Task: estimate the r2SCAN+rVV10 result for RhNi₃Se₈ (P3̄m1).
Answer: formation energy -0.38 eV/atom

Q: What does LAK give for NiAlS₂ (I4̄2d) (remark: doubtful: it includes the strain energy of another functional's geometry)?
A: The formation energy is -0.91 eV/atom.

In experiments on V2O3 (R-3c), the formation enthalpy is -296 kcal/mol (298 K).
Q: What does DFT (PBEsol) give for corundum-type V2O3 (R-3c) (remark: doubtful)?
A: The formation energy is -2.40 eV/atom.

Q: What does DFT (r2SCAN) give for ordered Sn₀.₂₅Ge₀.₅Si₀.₂₅Te₂ (P4̄) (remark: doubtful: it relaxed to a cell whose proportions differ from the given one's by over 8%)?
A: The formation energy is -0.08 eV/atom.

Q: What does DFT (PBEsol) give for ordered Cs₀.₂Rb₀.₈Br (Immm)?
A: The formation energy is -1.87 eV/atom.

Task: estimate the r2SCAN+SOC result for ordered CuCNTe₀.₂₅Se₀.₂₅S₀.₅ (Cm) (remark: doubtful: it includes the strain energy of another functional's geometry).
Answer: formation energy 0.21 eV/atom

Task: estimate the PET-OMat-S (machine-learned potential) result for Sc₃Hf₂ZrN₆ (C2/m).
Answer: formation energy -1.96 eV/atom

Experimentally, AgNO3 (Pbca) has a formation enthalpy of -124.39 kJ/mol (298.15 K).
Q: What does DFT (LDA) give for AgNO₃ (P2₁2₁2) (remark: doubtful: it includes the strain energy of another functional's geometry)?
A: The formation energy is -0.47 eV/atom.

Q: What does SCAN+rVV10 give for CsKPdH₆ (F4̄3m)?
A: The formation energy is -0.31 eV/atom.

Task: estimate the rSCAN result for Hf₃Zr₃CoAl₂ (P6̄2m) (remark: doubtful: it includes the strain energy of another functional's geometry).
Answer: formation energy -0.33 eV/atom

Task: estimate the DFT (LDA) result for Na2YScSe4 (P2/m) (remark: doubtful: it includes the strain energy of another functional's geometry).
Answer: formation energy -1.68 eV/atom

In experiments on Bi2Te2Se (R-3m), the formation enthalpy is -112 kJ/mol.
Task: estimate the TM result for Bi₂Te₂Se (P2₁/m) (remark: doubtful: it includes the strain energy of another functional's geometry).
Answer: formation energy -0.24 eV/atom

Q: What does r2SCAN+D3(BJ) give for ordered InTe₀.₅Se₀.₅ (P6₃mc)?
A: The formation energy is -0.54 eV/atom.

Task: estimate the MS1 result for TaSn2PtSe8 (P3m1) (remark: doubtful: it includes the strain energy of another functional's geometry).
Answer: formation energy -0.41 eV/atom

Q: What does rev-vdW-DF2 give for Sc₄Ge₃ (I4̄3d)?
A: The formation energy is -0.86 eV/atom.

Q: What does WC give for SrCaRuCuO₆ (R3) (remark: doubtful: it includes the strain energy of another functional's geometry)?
A: The formation energy is -1.74 eV/atom.